Calculations on the Sn_Ge defect (7-fold site) in Ge3Ni2Zr (space group I4/mmm) (1 in every 12 substituted) with DFT-r2SCAN yield a substitution energy of 0.6 eV. With PET-OMat-S (machine-learned potential), we obtain for the Zn_Pd defect in Hf2PdSb3 (space group P-4m2) (1 in every 4 substituted) a substitution energy of 0.7 eV. Calculations on the Zr_Y defect (9-fold site) in I3Y2 (space group C2/m) (1 in every 12 substituted) with PET-OMat-S+D3(BJ) (machine-learned potential) yield a substitution energy of 1.1 eV. With r²SCAN+rVV10+SOC, we obtain for the Ca_Y defect in NiRuY2 (space group P4/mmm) (1 in every 16 substituted) a substitution energy of 1.2 eV. Calculations on the Na_Sr defect (next to 6 Au and 12 Pd) in Au5Pd5Sr2 (space group Pmmm) (1 in every 4 substituted) with MACE-MPA-0 (machine-learned potential) yield a substitution energy of 2.0 eV. Calculations on the Zr_Ti defect (site 2 of 4) in Al6CuTi7 (space group P2/m) (1 in every 14 substituted) with DFT-PBEsol yield a substitution energy of 0.1 eV. With DFT (LDA), we obtain for the Ir_Pt defect in BaPt2Zn4 (space group P42/mnm) (1 in every 8 substituted) (remark: doubtful: it includes the strain energy of another functional's geometry) a substitution energy of 1.2 eV. Calculations on the Se_Ta defect in B-ditantalum pentoxide (1 in every 12 substituted) with SevenNet-0+D3(BJ) (machine-learned potential) yield a substitution energy of 8.5 eV.